DFT results

clean Cu(111) vs. SiOCH modelled as methylated a-SiO2 with 2.8 Si-CH3/nm² and 1.4 OH/nm², initial uptake of bis(cyclopentadienyl)cobalt after the inhibitor aniline (100 Pa; a full layer wherever it stays), precursor supplied at 10 Pa
functional: transition-state theory on r2SCAN+rVV10 (no better than guessing on published processes)
remark: this method missed its lab check on sticking probabilities; first steps on ideal surfaces, not a film's selectivity; one patch of a glass that a learned potential made; the slab may have a lower form; this approach missed its lab check on selectivity; uptake on Cu(111) is rough; uptake on SiOCH is rough
decadic logarithm of the uptake rate ratio r(Cu(111))/r(SiOCH) at 150 °C: -23.4
decadic logarithm of the uptake rate ratio r(Cu(111))/r(SiOCH) at 250 °C: -19.2
decadic logarithm of the uptake rate ratio r(Cu(111))/r(SiOCH) at 350 °C: 4.8